Computed values

| compound | symmetry | system | theory | electron effective mass [m_0] |
|---|---|---|---|---|
| GeBi2Te4 | R-3m | - | mBJ | 0.14 |
| RaSnH6 | R-3 | - | DFT-r2SCAN | 0.28 |
| K2CdTiO4 | I-4 | +2.25% shear strain between [001] and [110] | DFT-PBEsol | 0.67 |
| RbB3S5 | P1 | same cell size and shape as KB3S5 | DFT-HSE06 | 1.02 |